crystal & case & theory & remark & initial-state In 1s binding-energy shift (relative to its element's mean in the defect-free film) [eV] & initial-state In 1s binding-energy shift (relative to the same atom without the defect) [eV] \\
\hline
amorphous InGaO_x (In/Ga = 2/1) & In atom (bonded to 6 O; 3.37 Å from the defect) at an O vacancy (charge 0; the missing O was bonded to 2 In and 1 Ga; nearest metals Ga at 1.6 Å, In at 2.0 Å, In at 2.6 Å, In at 3.1 Å and In at 3.4 Å) & DFT (r2SCAN) & not checked against measurements; a learned potential made the glass; with the core hole its sign may differ & 0.28 & 0.07 \\
amorphous In-Ga-Zn oxide (In:Ga:Zn = 10:1:1) & In atom (bonded to 6 O; 3.06 Å from the defect) at interstitial H (charge -1; as H on metal; nearest metals In at 1.8 Å, In at 2.6 Å, In at 2.9 Å, In at 3.0 Å and In at 3.1 Å) & DFT (r2SCAN) & not checked against measurements; a learned potential made the glass; the structure isn't a minimum in HSE06; usually not the lowest form at this charge; without the cell's charged background, about 0.2 eV higher per unit of positive charge; with the core hole its sign may differ & -0.23 & 0.01 \\
amorphous InZnO_x (In/Zn = 5/1) & In atom (neighbours O at 2.09, 2.13, 2.18, 2.18 and 2.18 Å; H at 1.87 Å; nearest metal In at 3.13 Å; 1.87 Å from the defect) at an O vacancy with one H 3.7 Å away (charge -1; as H on metal; the missing O was bonded to 3 In; the metals nearest to the vacant site are In at 1.9 Å, In at 2.0 Å, In at 2.4 Å, In at 2.7 Å and Zn at 4.0 Å) & DFT (r2SCAN) & not checked against measurements; a learned potential made the glass; the structure isn't a minimum in HSE06; it may ionize in a larger cell; metals trap two of the electrons, and in HSE06 such forms are almost never as stable as charge +1; without the cell's charged background, about 0.2 eV higher per unit of positive charge; with the core hole its sign may differ & -0.59 & -0.12 \\
amorphous In-Zn oxide (In:Zn = 2:1) & In atom (bonded to 6 O; to 5 O without the defect; 3.61 Å from the defect) at an O vacancy (charge 0; the missing O was bonded to 3 In and 1 Zn; nearest metals In at 1.2 Å, In at 2.2 Å, In at 2.4 Å, Zn at 2.6 Å and In at 3.6 Å) & DFT (r2SCAN) & not checked against measurements; a learned potential made the glass; it may ionize in a larger cell; with the core hole its sign may differ & 0.03 & 0.01 \\
a-In–Ga–Zn–O with cation ratio In:Ga:Zn = 5:1:6 & In atom (bonded to 5 O; 3.53 Å from the defect) at an O vacancy with one H 3.7 Å away (charge -1; as H on metal; the missing O was bonded to 2 In and 2 Zn; the metals nearest to the vacant site are Zn at 1.8 Å, In at 2.0 Å, Zn at 2.3 Å, In at 2.7 Å and In at 3.4 Å) & DFT (r2SCAN) & not checked against measurements; a learned potential made the glass; it may ionize in a larger cell; metals trap two of the electrons, and in HSE06 such forms are almost never as stable as charge +1; without the cell's charged background, about 0.2 eV higher per unit of positive charge; with the core hole its sign may differ & 0.12 & 0.15 \\